Simulation summary

CuIn (No. 221) / DFT (PBE) / E_form 0.15 eV atom⁻¹
ScY2InO6 (R3) / MACE-MPA-0 (machine-learned potential) / E_form -3.18 eV atom⁻¹